Simulation summary

[r²SCAN with semicore states] amorphous InGaZnO4 (cooled at 270 K/ps), O atom (bonded to 1 In and 2 Zn at 1.88 to 2.04 Å), defect-free, quenched sample 2 (remark: such values missed their lab check; a learned potential made the glass): quadrupole coupling C_Q of ¹⁷O = 5.22 MHz